Formula  System  Functional  Remark  Vibrational frequency of N in the fixed host (lowest of three modes) [cm⁻¹]  Vibrational frequency of N in the fixed host (middle of three modes) [cm⁻¹]  Vibrational frequency of N in the fixed host (highest of three modes) [cm⁻¹]
N at a subsurface interstitial site of Cu(111)  weakest-bound of 3 N_ads per cell (5.9 nm⁻²) taken to its lowest-energy N_sub site ≤ 2.15 Å deep, the rest remaining N_ads  rev-vdW-DF2  this atom moved to a lower site on the surface, so it may no longer be the most weakly bound; metastable, as a structure with a displaced host atom lies lower  335  352  592